Simulation summary

At the transition-state theory on optB88-vdW//r2SCAN+rVV10 level, (tert-butylimido)tris(dimethylamido)tantalum adsorbed on methylated amorphous SiO2 (a model of SiOCH), with 2.8 Si-CH3 and 1.4 OH per nm² (1.45 nm² cell) (remark: not checked against measurements; one patch of a glass that a learned potential made; the slab may have a lower form) shows a Arrhenius activation energy of molecular desorption (250 °C) of 1.13 eV, a log10 of the rate constant of molecular desorption in s⁻¹ (150 °C) of 8.5, a log10 of the rate constant of molecular desorption in s⁻¹ (250 °C) of 11.1 and a log10 of the rate constant of molecular desorption in s⁻¹ (350 °C) of 12.9.